Simulation summary

amorphous Al0.67Zr0.27Nb0.06O1.695 by r²SCAN+rVV10 (remark: a learned potential made the glass; this method failed its lab check; its conductivities tend to be low) → Allen–Feldman thermal conductivity κ_AF at T = 600 K 1.44 W/(m K)
amorphous Li2O–GeO2 (20 mol% Li2O, 80 mol% GeO2) by r²SCAN+rVV10 (remark: a learned potential made the glass; this method failed its lab check; its conductivities tend to be low) → Allen–Feldman thermal conductivity κ_AF at T = 600 K 0.855 W/(m K)
amorphous Bi0.68Ga0.22Pb0.1O1.45 by r²SCAN+rVV10 (remark: a learned potential made the glass; this method failed its lab check; its conductivities tend to be low) → Allen–Feldman thermal conductivity κ_AF at T = 100 K 0.253 W/(m K), Allen–Feldman thermal conductivity κ_AF at T = 150 K 0.324 W/(m K), Allen–Feldman thermal conductivity κ_AF at T = 200 K 0.374 W/(m K), Allen–Feldman thermal conductivity κ_AF at T = 250 K 0.409 W/(m K), Allen–Feldman thermal conductivity κ_AF at T = 400 K 0.462 W/(m K), Allen–Feldman thermal conductivity κ_AF at T = 500 K 0.477 W/(m K)
amorphous Si60B40 at 2.215 g/cm³ by r²SCAN+rVV10 (remark: a learned potential made the glass; this method failed its lab check; its conductivities tend to be low) → Allen–Feldman thermal conductivity κ_AF at T = 600 K 0.791 W/(m K)
amorphous SiZrOxNy (Si:Zr = 93:7, O:N = 38:62) by r²SCAN+rVV10 (remark: a learned potential made the glass; this method failed its lab check; its conductivities tend to be low) → Allen–Feldman thermal conductivity κ_AF at T = 600 K 1.45 W/(m K)
amorphous Si–H (66 at.% Si and 34 at.% H, ρ = 2.067 g/cm³) by r²SCAN+rVV10 (remark: a learned potential made the glass; this method failed its lab check; its conductivities tend to be low) → Allen–Feldman thermal conductivity κ_AF at T = 100 K 0.326 W/(m K), Allen–Feldman thermal conductivity κ_AF at T = 150 K 0.414 W/(m K), Allen–Feldman thermal conductivity κ_AF at T = 200 K 0.469 W/(m K), Allen–Feldman thermal conductivity κ_AF at T = 250 K 0.504 W/(m K), Allen–Feldman thermal conductivity κ_AF at T = 400 K 0.555 W/(m K), Allen–Feldman thermal conductivity κ_AF at T = 500 K 0.569 W/(m K)
amorphous Al0.61B0.39O1.5 by r²SCAN+rVV10 (remark: a learned potential made the glass; this method failed its lab check; its conductivities tend to be low) → Allen–Feldman thermal conductivity κ_AF at T = 100 K 0.443 W/(m K), Allen–Feldman thermal conductivity κ_AF at T = 150 K 0.661 W/(m K), Allen–Feldman thermal conductivity κ_AF at T = 200 K 0.824 W/(m K), Allen–Feldman thermal conductivity κ_AF at T = 250 K 0.945 W/(m K), Allen–Feldman thermal conductivity κ_AF at T = 400 K 1.15 W/(m K), Allen–Feldman thermal conductivity κ_AF at T = 500 K 1.23 W/(m K)
amorphous Ge20As19Se37S24 by r²SCAN+rVV10 (remark: a learned potential made the glass; this method failed its lab check; its conductivities tend to be low) → Allen–Feldman thermal conductivity κ_AF at T = 600 K 0.162 W/(m K)
amorphous SiMgOxNy (Si:Mg = 68:32, O:N = 60:40) by r²SCAN+rVV10 (remark: a learned potential made the glass; this method failed its lab check; its conductivities tend to be low) → Allen–Feldman thermal conductivity κ_AF at T = 600 K 1.41 W/(m K)
amorphous Ti0.76La0.24O1.88 by r²SCAN+rVV10 (remark: a learned potential made the glass; this method failed its lab check; its conductivities tend to be low) → Allen–Feldman thermal conductivity κ_AF at T = 100 K 0.439 W/(m K), Allen–Feldman thermal conductivity κ_AF at T = 150 K 0.633 W/(m K), Allen–Feldman thermal conductivity κ_AF at T = 200 K 0.776 W/(m K), Allen–Feldman thermal conductivity κ_AF at T = 250 K 0.878 W/(m K), Allen–Feldman thermal conductivity κ_AF at T = 400 K 1.04 W/(m K), Allen–Feldman thermal conductivity κ_AF at T = 500 K 1.10 W/(m K)
amorphous Hf0.43Ta0.3Lu0.27O2.015 by r²SCAN+rVV10 (remark: a learned potential made the glass; this method failed its lab check; its conductivities tend to be low) → Allen–Feldman thermal conductivity κ_AF at T = 100 K 0.383 W/(m K), Allen–Feldman thermal conductivity κ_AF at T = 150 K 0.520 W/(m K), Allen–Feldman thermal conductivity κ_AF at T = 200 K 0.624 W/(m K), Allen–Feldman thermal conductivity κ_AF at T = 250 K 0.701 W/(m K), Allen–Feldman thermal conductivity κ_AF at T = 400 K 0.827 W/(m K), Allen–Feldman thermal conductivity κ_AF at T = 500 K 0.867 W/(m K)
amorphous In0.84Si0.16O1.58 by r²SCAN+rVV10 (remark: a learned potential made the glass; this method failed its lab check; its conductivities tend to be low) → Allen–Feldman thermal conductivity κ_AF at T = 100 K 0.418 W/(m K), Allen–Feldman thermal conductivity κ_AF at T = 150 K 0.540 W/(m K), Allen–Feldman thermal conductivity κ_AF at T = 200 K 0.622 W/(m K), Allen–Feldman thermal conductivity κ_AF at T = 250 K 0.677 W/(m K), Allen–Feldman thermal conductivity κ_AF at T = 400 K 0.761 W/(m K), Allen–Feldman thermal conductivity κ_AF at T = 500 K 0.786 W/(m K)